Crystal & Symmetry & Case & Method & Remark & Result \\
\hline
amorphous InGaZnO$_4$ (a-InGaZnO$_4$) & - & O atom (bonded to 3 In and 1 Ga; 3.39 Å from the defect) at an O vacancy holding one H (charge -1; as H on metal; the missing O was bonded to 1 In, 1 Ga and 1 Zn; nearest metals Ga at 1.7 Å, Zn at 1.7 Å, In at 2.4 Å, Ga at 2.6 Å and In at 2.9 Å) & HSE06 on r2SCAN geometries & such values missed their lab check; a learned potential made the glass; it may ionize in a larger cell; metals trap two of the electrons, and in HSE06 such forms are almost never as stable as charge +1; the sign means little, as η is near 1 & quadrupole coupling C_Q of ¹⁷O -2.33 MHz \\
Ga-Zn-O in the amorphous phase (Ga:Zn at. ratio 1:2) & - & O atom (neighbours Zn at 1.86 Å (which has 3 O), Zn at 1.95 Å (4 O), Zn at 1.96 Å (4 O), Zn at 2.08 Å (4 O)), pristine, quenched model 6 & HSE06 ΔSCF on r2SCAN geometries & not checked against measurements; a learned potential made the glass & core-level O 1s binding-energy shift (relative to its element's mean in the defect-free film) -0.21 eV \\
c-boron nitride & - & substitutional Mn on the B site, charge 0, spin 2, about D2d symmetry, nucleus: B with 4 N at 1.55 to 1.57 Å, 4.44 Å from the atom with the most spin, mean of 12 alike & HSE06 hybrid DFT & the ground state is unsure; in a test radical the isotropic part was over 25% off the all-electron value & isotropic ¹¹B hyperfine coupling a 0.02 MHz; axial ¹¹B hyperfine coupling b (A∥ = a + 2b) 0.28 MHz \\
the gas-phase dissociative electron attachment e⁻ + Zr(vinyl)(NMe2)3 → Zr(NMe2)3⁻ + C2H3 & - & - & PBE0-D3(BJ)//ωB97X-D3(BJ) & not checked against measurements & thermochemical threshold energy at 0 K 3.38 eV \\
In-Ga-O in the amorphous phase (In:Ga at. ratio 1:1) & - & O atom (bonded to 2 In and 1 Ga; 3.04 Å from the defect) at an O vacancy (charge 0; the missing O was bonded to 3 In and 1 Ga; nearest metals Ga at 1.5 Å, In at 2.0 Å, In at 2.4 Å, In at 2.5 Å and Ga at 3.5 Å) & LAK on r2SCAN geometries & such values missed their lab check; a learned potential made the glass & quadrupole coupling C_Q of ¹⁷O 4.26 MHz \\
reaction Mo(acac)3* → Mo(CH$_3$C(O)CC(CH$_3$)O)(acac)2* + H* on Mo(110) predosed with 14.3 Zn per nm² & - & 1.75 nm² cell, acac: acetylacetonate & RPBE//rev-vdW-DF2 & the reactant is unbound in this method, so this means little & activation barrier from the adsorbed reactant 3.12 eV \\
second intermediate in the aqueous cleavage of the Si-O bond of Si(OH)F2-OSi(OH)3 (a cluster model of SiO2) by F⁻ with NH4⁺ & - & 3 further explicit waters, etchant at 1 mol/L, its parts already together, associative path; at this point: adduct & B3LYP-D4/C-PCM & - & Si-O distance (bond to the leaving group) 1.720 Å \\
amorphous In-Ga-Zn oxide (In:Ga:Zn = 2:3:1) & - & O atom (bonded to 3 In and 1 Ga; 2.84 Å from the defect) at an O vacancy (charge +2; the missing O was bonded to 2 In, 1 Ga and 1 Zn; nearest metals In at 2.1 Å, Ga at 2.2 Å, In at 2.3 Å, Zn at 2.6 Å and In at 3.2 Å) & r2SCAN meta-GGA & such values missed their lab check; a learned potential made the glass & quadrupole coupling C_Q of ¹⁷O 2.67 MHz; field-gradient asymmetry η 0.23 \\
Ru(0001), with a quarter layer of O in hcp hollows (2×2) & - & surface Ru atom (bonded to O and 9 Ru, and to C of the adsorbate; 1.1 Å below the adsorbate-free surface's top heavy atom; one of 2 alike) beside intact adsorbed CF, coverage 0.99 per nm² & RPBE ΔSCF on r2SCAN+rVV10 geometries & its lab check passed, but had no case like this; at best metastable, as a reacted form is lower & core-level Ru 3d5/2 binding energy (from the Fermi level, calibrated to one measured line) 280.10 eV; core-level Ru 3d5/2 binding-energy shift (relative to the substrate's own line) 0.11 eV \\
reaction Hf(NH3)CpCl* → Hf(NH3)(Cp)* + Cl* on Hf/N-terminated HfN(100) & - & - & optB88-vdW//rev-vdW-DF2 & this method puts whole depositions too far uphill & reaction energy (each species adsorbed separately) 0.34 eV \\
alpha-quartz SiO2 & P3221 & B on Si's site next to interstitial Na, charge -1, spin 1/2, about C1 symmetry, nucleus: O with 2 Si at 1.60 to 1.75 Å and 1 Na at 2.23 Å, 1.75 Å from the atom with the most spin & PBEsol on HSE06 geometries & this charge is never the stable one & isotropic ¹⁷O hyperfine coupling a -159 MHz; axial ¹⁷O hyperfine coupling b (A∥ = a + 2b) -13.7 MHz; quadrupole coupling eQVzz/h of ¹⁷O -4.53 MHz; net spin on the atom (in its Voronoi cell) 0.122 electrons \\
3C-SiC (F-43m) with S on 3.12% of the C sites (1.5×10²¹ cm⁻³) & - & periodic array of neutral dopants, at the undoped r2SCAN lattice, no spin-orbit coupling & r2SCAN meta-GGA & the same calculation in HSE06 missed its lab check & computed change in the band gap (undoped host with as many electrons in jellium) -0.027 eV; optical effective mass (undoped host with as many electrons in jellium) 0.411 m_e; unscreened plasma energy (undoped host with as many electrons in jellium) 3.18 eV \\
monoclinic gallium oxide & - & defect pair of substitutional Fe on the Ga site and interstitial Li, defect charge +1, S = 5/2, Ga position (6 × O, d$_{avg}$ = 2.00 Å), ~C1 point symmetry & DD-PBE0 on HSE06 geometries & - & net spin on all the Fe atoms 4.33 electrons; net spin on all the Ga atoms 0.03 electrons; net spin on all the Li atoms 0.01 electrons; net spin on all the O atoms 0.63 electrons \\
Mo substituting for Al at the Σ5 (310)[001] symmetric tilt grain boundary in IrAl with the CsCl structure & - & solute on the most highly compressed Al site, 0.85 nm² of boundary per solute atom & r2SCAN meta-GGA & not checked against measurements & segregation energy from a substitutional site in bulk IrAl (negative if bound) -0.60 eV \\
Si(100)-(2×1):F with one F per dimer Si atom & - & one impact of a neutral 35 eV Ar atom, incidence 0° from the normal, target 0.1 Å from the outermost atom, F, straight path 0.11 Å from F elevated 1.5 Å above the top and 0.60 Å from Si at the top, T$_{slab}$ = 0 K, at the projectile's maximum-force instant & r2SCAN+rVV10 on r2SCAN geometries & not checked against measurements; one trajectory, not a mean & potential energy (relative to the slab at rest and the projectile far away) 15.86 eV \\
cubic carbon & Fd$\bar{3}$m & substitutional Co, charge +1, atom: C with 3 C at 1.51 Å and 1 Co at 1.74 Å, 1.7 Å from the defect & HSE06 ΔSCF on r2SCAN geometries & such values missed their lab check; one k-point can split like atoms by about 0.3 eV & core-level C 1s binding-energy shift (relative to the perfect crystal) 0.18 eV \\